Crystal	Theory	Remark	Result
conversion of 2 RuCl₄ and 14 SiH₂I₂ gas molecules into one formula unit of solid Ru₂Si₃ plus 7 SiI₄, 4 SiCl₂ and 14 H₂ in the gas phase	r²SCAN+rVV10//rev-vdW-DF2	this method missed its lab check, putting depositions too far uphill	electronic reaction energy -6.68 eV; reaction free energy with each gas at 1 bar (200 °C) -11.00 eV; reaction free energy with each gas at 1 bar (300 °C) -11.78 eV; reaction free energy with each gas at 1 bar (400 °C) -12.58 eV
splitting of a free RuO₂F₂ molecule into neutral RuOF₂ and O fragments	CCSD(T)//ωB97X-D3(BJ)	not checked against measurements; some of this molecule's thresholds have a large triples correction	bond dissociation energy at 0 K 3.69 eV